CaTaNbRu$_{3}$ (space group I4/mmm, tetragonal) by DFT-r2SCAN → density of states within about 0.4 eV of the Fermi level 0.530 states/eV per atom
TcAgF$_{6}$ (space group R-3, rhombohedral) by DFT-r2SCAN → energy of formation -1.96 eV per atom